compound & symmetry & case & lab value & method & remark & E_f [eV atom⁻¹] \\
\hline
Cd₂SnGeAs₄ & No. 82 & - & - & r²SCAN & - & -0.18 \\
WNb₃Si₄ & No. 6 & - & - & PET-MAD-S 1.6 (machine-learned potential) & doubtful: it relaxed to a cell whose proportions differ from the given one's by over 8% & -0.47 \\
MoSe2 & - & sheet & - & PET-OMat-S (machine-learned potential) & - & -0.69 \\
PtS₂ & No. 164 & - & formation enthalpy = -108.8 kJ/mol & PBE+D3(BJ) & - & -0.46 \\
Na₂Mg₂CS & No. 99 & - & - & LDA & - & -0.12 \\
HfNbO₄ & No. 7 & - & - & MACE-MPA-0 (machine-learned potential) & - & -3.09 \\
InBN2 & P3m1 & - & - & LDA & doubtful: it includes the strain energy of another functional's geometry & 0.25 \\
Mn₂SeTe & No. 187 & - & - & GGA-PBE & doubtful & -0.24 \\
InGa₃Al₂N₆ & No. 156 & - & - & LDA & doubtful: it includes the strain energy of another functional's geometry & -0.97 \\
CdHg₄S₅ & No. 119 & - & - & MACE-MPA-0+D3(BJ) (machine-learned potential) & - & -0.30 \\
Mg10LiPb & P-62m & - & - & GGA-PBEsol & - & -0.03 \\
InGa₃Se₃S & No. 156 & - & - & PBE+D3(BJ) & - & -0.55 \\
NaLi₇O₄ & No. 215 & - & - & GGA-PBE & - & -1.72 \\
Ni₃Cu₃Sn₂ & No. 25 & - & - & PET-OMat-S (machine-learned potential) & - & -0.08 \\
TaNbHfN₃ & No. 38 & - & - & WC & doubtful: it includes the strain energy of another functional's geometry & -1.36 \\
ScGe2SbTe5 & P3m1 & - & - & PET-MAD-S 1.6 (machine-learned potential) & doubtful: it includes the strain energy of another functional's geometry & -0.44 \\
BaNi₂In₉ & No. 191 & - & - & GGA-PBE & - & -0.20 \\
HgFI & No. 115 & - & - & PET-MAD-S 1.6+D3(BJ) (machine-learned potential) & - & -1.01 \\
TiNbO₄ & No. 119 & - & - & MACE-MPA-0 (machine-learned potential) & - & -2.90 \\
HfIr₃Rh₃As₄ & No. 38 & - & - & r²SCAN & doubtful: it includes the strain energy of another functional's geometry & -0.42 \\
HfTi₃O₈ & No. 12 & - & - & r²SCAN & doubtful: it includes the strain energy of another functional's geometry & -3.41 \\
WBiI & No. 187 & - & - & LDA & doubtful: it includes the strain energy of another functional's geometry & 0.51 \\
Sn3Si5 & P3m1 & - & - & SCAN & doubtful: it includes the strain energy of another functional's geometry & 0.22 \\
MgZn₂O₃ & No. 156 & - & - & r²SCAN & - & -2.08 \\